Calculated properties

monoclinic Cs2 Ge2 S2 Se2 Sr1 [C2/m, #12] by mBJ → harmonic mean of the directional hole effective masses 0.793 m0